Simulation summary

Q: What does HSE06 hybrid DFT give for PbBaCl4(101) [No. 123] (12.2 Å thin film)?
A: The mean distance to the closest neighbouring atom is 3.052 angstrom, the separation of the film's two opposite outermost atomic planes is 10.40 angstrom and the minimum nearest-neighbour distance is 2.954 angstrom.

Q: What does DFT (PBEsol) give for the H_i^{0} defect in CuFr2F6 [No. 225] (cell size N_atoms = 36) (remark: doubtful: the cell isn't fully relaxed)?
A: The density of states within about 0.4 eV of the Fermi energy is 0.332 states/eV per atom, the near-EF spin polarization is 48.38 %, the total spin moment per cell is 3.333 μ_B and the largest single-site spin moment (m_max) is 0.522 μ_B.

Q: What does r2SCAN meta-GGA give for GaPdCaSr [No. 5]?
A: The density of states within about 0.4 eV of the Fermi energy is 0.585 states/eV per atom.

Q: What does r2SCAN meta-GGA give for Pt3IrSb8 [No. 148] (remark: doubtful)?
A: The density of states within about 0.4 eV of the Fermi energy is 0.392 states/eV per atom.

Q: What does r2SCAN meta-GGA give for PdNiSn4 [P21/c]?
A: The density of states within about 0.4 eV of the Fermi energy is 0.347 states/eV per atom.

Task: estimate the optB88-vdW result for the W_Ti defect (site 3 of 3) in PtTi3Si4 [No. 6] (1/12 substitution).
Answer: density of states within about 0.4 eV of the Fermi energy 0.599 states/eV per atom

Task: estimate the mBEEF result for SnAuYCa(110) [No. 216] (7.8 Å thin film).
Answer: workfunction 3.50 eV

Task: estimate the DFT (PBEsol) result for Ru3Co2Mn [No. 38].
Answer: mean atomic volume 11.7 Å³/atom